| formula | symmetry | functional | remark | result |
|---|---|---|---|---|
| NiNb2O6 | C2/c | r2SCAN+U | the magnetic order is undecided | site magnetic moment (max.) 1.71 μ_B; saturation magnetic polarisation J_s 0.18 T; E(lowest non-FM order) − E(FM) 0.0 meV per magnetic atom |
| C36 Laves phase MgNi2 | - | r2SCAN+rVV10 | the magnetic order is undecided | site magnetic moment (max.) 0.36 μ_B; saturation magnetic polarisation J_s 0.16 T; magnitude of the spin polarization at the Fermi level 41 %; E(lowest non-FM order) − E(FM) 0.0 meV per magnetic atom |
| YNi2Ga2 | P4/nmm, tetragonal | r2SCAN+rVV10 | the magnetic order is undecided | site magnetic moment (max.) 0.33 μ_B; saturation magnetic polarisation J_s 0.00 T; magnitude of the spin polarization at the Fermi level 0.00 %; E(lowest non-FM order) − E(FM) -1 meV per magnetic atom |
| Y4ZrSi3 | P-31m, trigonal | r2SCAN | - | site magnetic moment (max.) 0.08 μ_B; saturation magnetic polarisation J_s 0.01 T; magnitude of the spin polarization at the Fermi level 9 % |